First-principles data

According to ωB97X-D3(BJ), the vapor-phase ligand metathesis of GaH(C₂H₅)₂ with SiH₄ giving GaH₂(C₂H₅) and SiH₃CH₂CH₃ has a Ga–H internuclear separation for the new bond in the first-listed product of 1.57 Å, a Ga-H Mayer BO (bond formed, product 1) of 0.95, a partial atomic charge (Hirshfeld) on Ga in product 1 of 0.42 e, a newly formed Si–C bond distance in product 2 of 1.87 Å, a Mayer bond order of the second product's new silicon–carbon bond of 1.06 and a charge on the silicon centre in the second product by Hirshfeld partitioning of 0.30 e.